Simulation summary

| formula | symmetry | measured | theory | formation energy [eV per atom] |
|---|---|---|---|---|
| Na2HfMoO6 | P-31c | - | DFT-r2SCAN | -2.5 |
| Hf4InNb8Sb8Si12Te4 | Cmmm | - | r2SCAN+rVV10 | -0.6 |
| CrMgO4 | P-1 | CrMgO4 (phase not stated): formation enthalpy = -318.3 kcal/mol | DFT-r2SCAN | -2.3 |
| SbSe6Ta3 | P6322 | - | DFT-r2SCAN | -0.7 |